First-principles data

With r²SCAN, we obtain for diffusion of C along the Cu(111)–TaN(0001) coincidence boundary, with N-terminated WC-type TaN (4:3 surface unit cells, twist angle 30°, in-plane strain in TaN of -0.6% and -0.6%) (remark: this method missed its lab check; an idealized interface) a segregation energy, E_seg, with respect to the most stable bulk site in Cu (negative for attraction) of -0.33 eV.